Calculated properties

Calculations on a substitutional vanadium impurity at the Nb site in Co8MoNb2Ta (space group P-4m2, tetragonal) (1/4 substitution) with DFT (PBEsol) yield a ΔE_sub of 0.34 eV.
With DFT (PBEsol), we obtain for O substituting for N (site 2 of 8) in Zn3In2Ge3N8 (space group Pm) (1 in 16) a ΔE_sub of -1.08 eV.
Calculations on Sn substituting for Ga (10-fold site) in MoGa5 (space group C2/c) (1 in 30) with optPBE-vdW (remark: doubtful: it includes the strain energy of another functional's geometry) yield a ΔE_sub of 0.92 eV.
Calculations on a substitutional Sn impurity at the Al site (12-fold site) in Al2CuIr (space group Cmme, orthorhombic) (1/24 substitution) with MACE-MPA-0 (machine-learned potential) yield a ΔE_sub of 1.89 eV.
Calculations on a substitutional Ga impurity at the Al site in AlFeCrW (space group F-43m, cubic) (1/8 substitution) with DFT (r2SCAN) (remark: doubtful: the cells may be in different spin or electronic states, so their differences needn't come from the stated change) yield a ΔE_sub of 0.40 eV.
Calculations on a substitutional Bi impurity at the Si site in La4Si2Sb (space group I-42d, tetragonal) (1/8 substitution) with SevenNet-0 (machine-learned potential) yield a ΔE_sub of -0.76 eV.
With DFT (r2SCAN), we obtain for a substitutional Pt impurity at the Pd site in padmaite (BiPdSe) (1/8 substitution) a ΔE_sub of 0.00 eV.
With DFT (r2SCAN), we obtain for a substitutional S impurity at the C site in Sc3CP (space group Cmcm, orthorhombic) (1/6 substitution) a ΔE_sub of -2.49 eV.
With DFT (PBEsol), we obtain for a substitutional Nb impurity at the Pt site in fluorite-type Sn2Pt (1/8 substitution) (remark: doubtful) a ΔE_sub of 2.41 eV.
Calculations on a substitutional Sc impurity at the Zr site in ZrTe (space group P-6m2, hexagonal) (1/18 substitution) with DFT (PBEsol) yield a ΔE_sub of -0.36 eV.
Calculations on a substitutional Te impurity at the Al site in rhombohedral perovskite AlBiO3 (1/8 substitution) with DFT (PBEsol) yield a ΔE_sub of 8.81 eV.
Calculations on Ga substituting for Pb (site 2 of 2) in Pb3O4 (space group Pbam) (1 in 12) with DFT (r2SCAN) yield a ΔE_sub of -0.18 eV.
With DFT (r2SCAN), we obtain for a substitutional Al impurity at the Ag site in α′-InAg3 (1/24 substitution) (remark: doubtful) a ΔE_sub of 0.10 eV.
Calculations on a substitutional Ni impurity at the Ru site in AlCuCoRu (space group F-43m, cubic) (1/8 substitution) with AM05 (remark: doubtful: it includes the strain energy of another functional's geometry) yield a ΔE_sub of -0.83 eV.
With PBEsol+D3, we obtain for a substitutional Te impurity at the S site (next to 3 Ga) in AlGa7Se6S2 (space group P3m1, trigonal) (1/6 substitution) (remark: doubtful: it includes the strain energy of another functional's geometry) a ΔE_sub of 0.83 eV.
Calculations on a substitutional P impurity at the Bi site (3-fold site) in laitakarite (Bi4Se3) (1/16 substitution) with DFT (LDA) (remark: doubtful: it includes the strain energy of another functional's geometry) yield a ΔE_sub of 0.38 eV.
Calculations on a substitutional Zn impurity at the Ge site in SnYb2Ge2 (space group P4/mbm, tetragonal) (1/12 substitution) with DFT (PBEsol) yield a ΔE_sub of 0.56 eV.
With PET-MAD-S 1.6 (machine-learned potential), we obtain for a substitutional In impurity at the Sb site in filled skutterudite Ru4SrSb12 (1/24 substitution) a ΔE_sub of 1.01 eV.
With DFT (r2SCAN), we obtain for a substitutional Ag impurity at the Mn site in L10 AlMn (1/16 substitution) a ΔE_sub of 1.00 eV.
With DFT (LDA), we obtain for a substitutional Pb impurity at the In site (next to 4 As) in Al5In2P2As5 (space group Cm, monoclinic) (1/6 substitution) (remark: doubtful: it includes the strain energy of another functional's geometry) a ΔE_sub of 1.47 eV.
Calculations on a substitutional Sc impurity at the Sr site in tetragonal CuSrO2 (1/8 substitution) with DFT (r2SCAN) yield a ΔE_sub of -1.62 eV.
With DFT (PBEsol), we obtain for Bi substituting for Ga in Mn2CoGa (space group F-43m) (1 in 8) (remark: doubtful) a ΔE_sub of 2.70 eV.
Calculations on As substituting for N (next to 2 Al, 3 In and 1 Sc) in ScIn2AlN4 (space group P2/m) (1 in 16) with hybrid DFT (HSE06) (remark: doubtful: it includes the strain energy of another functional's geometry) yield a ΔE_sub of 3.00 eV.
With HSE06+D3(BJ), we obtain for a substitutional W impurity at the vanadium site in VNbS5 (space group P21/m, monoclinic) (1/4 substitution) (remark: doubtful: the cells may be in different spin or electronic states, so their differences needn't come from the stated change) a ΔE_sub of 0.14 eV.